## Cu3Co3Te2O12 (I213, cubic)
r2SCAN+U results
theoretical Kane energy parameter of the lowest vertical band-to-band transition: 0.00 eV
theoretical blueshift of the optical absorption onset from the electronic band gap: 0.12 eV
Δn(589 nm): 0.100
refractive index at 589 nm: 2.34

## Ti3GeO8 (Cmmm, orthorhombic), gap: HSE06, wavelength: 589, thickness: 500
r2SCAN+rVV10 with independent particles and HSE06's gap, where absorption reaches 1 per μm results
remark: 0.64 eV above the gap
E(α = 1 μm⁻¹): 3.79 eV